compound & symmetry & case & functional & DOS near E_F (about ±0.4 eV) [states/eV per atom] \\
\hline
Nb2AsP & Cm & neutral As vacancy (site 2 of 3), 36-atom cell & DFT-PBE & 0.410 \\